First-principles data

Crystal  System  Method  Remark  Transition level below conduction band (+1/-1) [eV]  Transition level below conduction band (+1/-1, after any downhill hop at each charge) [eV]
hydrogen interstitial (H_i) in a-InGaZnO4 quenched at a rate of 3 K/ps  site mean  HISS  a learned potential made the glass; not checked against measurements; some of its traps are shallow in r2SCAN, and may ionise in a larger cell  -0.47  -0.45